{"compound": "cubic Y2O3", "space_group": "Ia-3", "system": "Au interstitial defect", "method": "r2SCAN", "remark": "the spin is unsure; a lower state may be missing; the guest may have taken a host atom's site", "unpaired electrons (charge -1)": 0.0}
{"compound": "cubic BAs", "space_group": "F-43m", "system": "Na on B's site", "method": "r2SCAN", "remark": "the spin is unsure", "unpaired electrons (charge +1)": 1, "unpaired electrons (charge -1)": 1, "unpaired electrons (charge -2)": 0.0, "local moment on the Na atom (charge +1, in its PAW sphere) [μB]": 0.02}
{"compound": "anatase (TiO2)", "system": "Mo interstitial defect", "method": "r2SCAN", "remark": "the spin is unsure; a lower state may be missing", "unpaired electrons (charge +6)": 0.0, "unpaired electrons (charge +5)": 1, "unpaired electrons (charge +3)": 1, "local moment on the Mo atom (charge +5, in its PAW sphere) [μB]": 0.74, "local moment on the Mo atom (charge +3, in its PAW sphere) [μB]": 0.74}
{"compound": "α-As2Se3", "system": "C interstitial defect", "method": "r2SCAN+rVV10", "remark": "the spin is unsure; a lower state may be missing", "unpaired electrons (charge +2)": 0.0, "unpaired electrons (charge 0)": 0.0, "unpaired electrons (charge -1)": 1, "unpaired electrons (charge -2)": 0.0, "local moment on the C atom (charge -1, in its PAW sphere) [μB]": 0.22}